r2SCAN+rVV10 gives the (010) surface plane of orthorhombic GaBa3O (Pnma) (Ba termination above O) a work function of 2.38 eV.
r2SCAN+rVV10 gives the (010) surface plane of monoclinic IrBa8O2 (C2/m) (2 Ba termination above Ba4IrO2) a work function of 2.31 eV.
DFT-r2SCAN predicts that the (100) surface of Ba2CaReO6 (P-1) (ending in BaO2 over O) has a work function of 2.55 eV.
DFT-r2SCAN gives the (001) surface plane of tetragonal InIr4Sr2Sb3 (P-4m2) (Sr termination above Ir) a work function of 2.13 eV.
DFT-r2SCAN predicts that the (110) surface plane of eta-carbide-type Cu2Ti4O (a half layer of Cu termination above Ti3Cu2O) has a work function of 3.90 eV.
DFT-r2SCAN predicts that the (0001) surface plane of NiAs-type SnPt (P6_3/mmc) (Pt termination above Sn) has a work function of 4.76 eV.
DFT-r2SCAN predicts that the (10-14) surface plane of rhombohedral AuCo2Ge4 (R-3m) (Ge termination above CoGe) has a work function of 4.65 eV.
DFT-r2SCAN predicts that the (110) surface plane of orthorhombic Ti2HfN (Cmmm) (Ti termination above N) has a work function of 3.15 eV.
DFT-r2SCAN gives the (110) surface plane of monoclinic GaPt2Ca2 (C2/c) (Ca termination above Pt) a work function of 2.50 eV.
DFT-r2SCAN predicts that the (101) surface plane of tetragonal Pd5ScS (P4/mmm) (Pd termination above Pd and Pd) has a work function of 4.28 eV.
DFT-r2SCAN gives the (100) surface plane of tetragonal PtCrTi2 (P4/mmm) (CrPt termination above 2 Ti) a work function of 4.25 eV.
DFT-r2SCAN gives the (001) surface plane of tetragonal Pt2ErSi2 (P4/nmm) (Pt termination above 2 Si) a work function of 4.85 eV.
DFT-r2SCAN predicts that the (10-11) surface of D024 ZrPt3 (P63/mmc) (ending in half a plane of Pt over ZrPt3) has a work function of 4.79 eV.
DFT-r2SCAN predicts that the (112) surface plane of tetragonal Cu2TiHfSi4 (P4mm) (Si termination above TiCu2) has a work function of 4.65 eV.
DFT-r2SCAN gives the (101) surface plane of tetragonal tungsten hemiboride (W2B) (I4/mcm) (W termination above B) a work function of 4.37 eV.
r2SCAN+rVV10 predicts that the (001) surface plane of monoclinic V5Te8 (C2/m) (Te termination above 2 Te) has a work function of 5.35 eV.
r2SCAN+rVV10 predicts that the (101) surface of Ag2CuSnSe4 (I-4) (ending in Ag over Se) has a work function of 5.30 eV.
DFT-r2SCAN gives the (010) surface plane of perovskite OsSrO3 (Pnma) (SrO termination above O) a work function of 1.51 eV.
DFT-r2SCAN gives the (010) surface of Ba2F5 (Ibam) (ending in F over Ba) a work function of 7.89 eV.
DFT-r2SCAN predicts that the (011) surface plane of orthorhombic RuSbAs (Pmn2_1) (a half layer of Sb termination above Sb and Ru) has a work function of 4.35 eV.
DFT-r2SCAN gives the (110) surface of Sr4ZnIn3 (P4/mmm) (ending in Sr4ZnIn3 over Sr4ZnIn3) a work function of 3.02 eV.
DFT-r2SCAN gives the (110) surface plane of pseudocubic Si3P4 (P-43m) (SiP2 termination above P) a work function of 5.22 eV.
DFT-r2SCAN gives the (111) surface plane of cubic AlTiZr2 (Fm-3m) (a half layer of Ti termination above Zr) a work function of 3.34 eV.
DFT-r2SCAN predicts that the (10-11) surface plane of hexagonal VLaGe3 (P6_3/mmc) (a half layer of Ge termination above V) has a work function of 4.67 eV.